Computed values

Calculations on orthorhombic Nb1 Ru3 Ta1 Ti1 [Pmm2] with r²SCAN yield an enthalpy of formation of -0.5 eV per atom.
With MS2, we obtain for orthorhombic Se5 Ta2 [Cmmm] (remark: doubtful: it includes the strain energy of another functional's geometry) an enthalpy of formation of -0.3 eV per atom.
With LDA, we obtain for SnSi5C3Ge3 [Pm] (remark: doubtful: it includes the strain energy of another functional's geometry) an enthalpy of formation of 0.3 eV per atom.
Calculations on WMoN2 [Pmm2] with MACE-MPA-0 (machine-learned potential) yield an enthalpy of formation of -0.3 eV per atom.
Calculations on monoclinic Mo2 S8 V1 W1 [Pm] with PBE (remark: doubtful: it includes the strain energy of another functional's geometry) yield an enthalpy of formation of -0.8 eV per atom.
With PET-MAD-S 1.6 (machine-learned potential), we obtain for In2Al2BN5 [R3m] an enthalpy of formation of -0.6 eV per atom.
Calculations on rhombohedral Bi1 O3 Sc1 [R3c] with PBE yield an enthalpy of formation of -2.4 eV per atom.
With PET-MAD-S 1.6 (machine-learned potential), we obtain for 3R-WS2 [R3m] (remark: doubtful: it includes the strain energy of another functional's geometry) an enthalpy of formation of -0.9 eV per atom. In the lab, WS2 (hexagonal, P63/mmc) shows a formation enthalpy of -259.4 kJ/mol (298 K).
With PBE, we obtain for BaZrTe3 [P63/mmc] an enthalpy of formation of -1.2 eV per atom.
With PBEsol, we obtain for Na3AgH4O4 [Cm] an enthalpy of formation of -1.1 eV per atom.
With PBE, we obtain for trigonal Hg2 Mg3 S6 Zn1 [P3m1] an enthalpy of formation of -0.9 eV per atom.
Calculations on rhombohedral ordered AlAs0.5Sb0.5 [R3m] with PBEsol (remark: doubtful: it includes the strain energy of another functional's geometry) yield an enthalpy of formation of -0.2 eV per atom.
With PBE, we obtain for rhombohedral Hf1 O6 Sn1 Zn2 [R3] an enthalpy of formation of -2.1 eV per atom.
Calculations on tetragonal Ag1 La1 O2 [I41/amd] with SevenNet-0 (machine-learned potential) yield an enthalpy of formation of -2.1 eV per atom.
With WC, we obtain for monoclinic Al1 N4 Y3 [C2/m] (remark: doubtful: it includes the strain energy of another functional's geometry) an enthalpy of formation of -1.8 eV per atom.
With PBE, we obtain for orthorhombic Ge2 Hg2 Mn1 [Fmmm] (remark: not the ground state; doubtful: it includes the strain energy of another functional's geometry) an enthalpy of formation of 0.1 eV per atom.
Calculations on Hg4S3Se [P3m1] with r²SCAN yield an enthalpy of formation of -0.2 eV per atom.
Calculations on tetragonal O2 S1 Sc2 [I4/mmm] with MACE-MPA-0 (machine-learned potential) yield an enthalpy of formation of -3.0 eV per atom. Measurements on O2 S1 Sc2 (hexagonal, P63/mmc) find a formation enthalpy of -1828 kJ/mol (298 K).
Calculations on trigonal Fe3 Ni1 Pd1 Pt1 [P3m1] with LDA yield an enthalpy of formation of 0.0 eV per atom.
With PBEsol, we obtain for orthorhombic Ni1 Sc1 Zn1 [Cmcm] an enthalpy of formation of -0.5 eV per atom.
Calculations on a nanosheet of Se2 Sn1 with AM05 (remark: doubtful: it includes the strain energy of another functional's geometry) yield an enthalpy of formation of -0.4 eV per atom.
With PBE, we obtain for monoclinic Au1 B3 O6 [C2] an enthalpy of formation of -1.7 eV per atom.
Calculations on orthorhombic Ge1 O8 Si2 Sn1 [Imm2] with PBE yield an enthalpy of formation of -1.9 eV per atom.
Calculations on Sc3In2Al3N8 [C2/m] (C2/m order with 67% unlike pairs) with PBEsol yield an enthalpy of formation of -1.1 eV per atom.